DFT results

Task: estimate the PBEsol result for trigonal ordered Na0.75Li0.25S in #156 (-2% (0001) biaxial strain).
Answer: energy relative to the unstrained structure 4.901 meV/atom and average in-plane stress (σ_xx + σ_yy)/2 (tensile > 0) -1.768 GPa

Q: What does SevenNet-0 (machine-learned potential) give for rhombohedral SnSSe in #160 (under uniaxial strain of -1.6% in the [1-100] direction)?
A: The energy relative to the unstrained structure is 0.801 meV/atom and the axial stress under uniaxial loading (tensile positive) is -0.619 GPa.

Q: What does MACE-MPA-0 (machine-learned potential) give for monoclinic Sc3InGa2N6 in #8 (-0.75% (001) biaxial strain)?
A: The energy relative to the unstrained structure is 1.182 meV/atom and the average in-plane stress (σ_xx + σ_yy)/2 (tensile > 0) is -2.316 GPa.

Task: estimate the r2SCAN result for tetragonal ordered In0.75Ga0.25Te in #97 (-3% (110) biaxial strain).
Answer: energy relative to the unstrained structure 11.62 meV/atom and average in-plane stress (σ_xx + σ_yy)/2 (tensile > 0) -2.014 GPa

Task: estimate the r2SCAN+rVV10 result for tetragonal Pb2ZrTiO6 in #99 (+2.4% (001) biaxial strain, out-of-plane dimension fixed).
Answer: energy relative to the unstrained structure 15.62 meV/atom and average in-plane stress (σ_xx + σ_yy)/2 (tensile > 0) 7.264 GPa

Task: estimate the rigid-ion Morse (force field) result for rhombohedral ScAlO3 in #155 (+1.5% (10-10) biaxial strain, out-of-plane dimension fixed).
Answer: energy relative to the unstrained structure 7.281 meV/atom and average in-plane stress (σ_xx + σ_yy)/2 (tensile > 0) 7.412 GPa

Task: estimate the PET-MAD-S 1.6 (machine-learned potential) result for monoclinic ordered Mg0.5Zn0.5O in #8 (under +4.5% shear between [100] and [010]).
Answer: energy relative to the unstrained structure 3.505 meV/atom and shear stress τ 2.073 GPa

Q: What does SevenNet-0 (machine-learned potential) give for a sheet of Sb2Se3 (-1% biaxial strain in its plane)?
A: The energy relative to the unstrained structure is 0.652 meV/atom and the average in-plane stress (tensile positive) is -0.222 N/m.